First-principles data

Se1 Zr1 (#62) was studied in r²SCAN, where its highest phonon frequency equals 238 cm-1, its mean phonon frequency equals 167 cm-1, its Debye temperature of the mean phonon frequency equals 320 K, its widest phonon gap equals 0 cm-1, its zero point energy equals 31.1 meV/atom and its isochoric specific heat at 298 K equals 0.277 J/(g K).
Cr2AlC (R-3m) was studied in r²SCAN, where its highest phonon frequency equals 705 cm-1, its mean phonon frequency equals 343 cm-1, its Debye temperature of the mean phonon frequency equals 658 K, its widest phonon gap equals 156 cm-1, its zero point energy equals 63.8 meV/atom and its isochoric specific heat at 298 K equals 0.548 J/(g K). In experiments on Cr2AlC (211 MAX phase, P63/mmc), the Debye temperature is 648 K (calorimetric).
Ga1 N1 Sc3 (#221) was studied in r²SCAN, where its highest phonon frequency equals 539 cm-1, its mean phonon frequency equals 261 cm-1, its Debye temperature of the mean phonon frequency equals 501 K, its widest phonon gap equals 100 cm-1, its zero point energy equals 48.6 meV/atom and its isochoric specific heat at 298 K equals 0.490 J/(g K).
hexagonal TaB₂ was studied in r²SCAN, where its highest phonon frequency equals 829 cm-1, its mean phonon frequency equals 458 cm-1, its Debye temperature of the mean phonon frequency equals 879 K, its widest phonon gap equals 241 cm-1, its zero point energy equals 85.3 meV/atom and its isochoric specific heat at 298 K equals 0.243 J/(g K). As measured, it has a Debye temperature of 545 K.